Computed values

With r2SCAN, we obtain for the copper magnesium aluminum selenide CuMg<sub>2</sub>AlSe<sub>4</sub> (I-42m, No. 121) a lattice thermal conductivity along the most conductive direction at 300 K (BTE, r2SCAN) of 5.64 W/m·K.

With Boltzmann equation in r2SCAN, we obtain for K<sub>2</sub>Zn<sub>3</sub>SiAs<sub>4</sub> (C222, No. 21) an off-diagonal fraction κ<sub>OD</sub>/κ<sub>L</sub> at 300 K (BTE, r2SCAN) of 14.89 %, a ratio of κ<sub>L</sub> in the most conductive direction to that in the least conductive at 300 K (Boltzmann transport, r²SCAN) of 2.96, a r2SCAN BTE phonon thermal conductivity κ<sub>ph</sub> in the direction of poorest heat conduction at 300 K of 0.61 W/m·K, a ⟨Γ/ω⟩ (phonon BTE, r2SCAN, 300 K) of 3.81 %, an orientation-averaged phonon thermal conductivity at 300 K from r²SCAN Boltzmann transport calculations of 1.37 W/m·K and a r2SCAN orientationally averaged lattice thermal conductivity κ<sub>lat</sub> for 50 nm grains at 300 K of 1.1 W/m·K.